Q: What does AK13 give for NaInTiF$_6$ (space group P312)?
A: The calculated energy gap between occupied and unoccupied states is 2.438 eV.

Task: estimate the HISS result for the (010) surface of Rb2Li2PbO4 (space group C2/m) (6.9 Å film).
Answer: ionisation energy 5.33 eV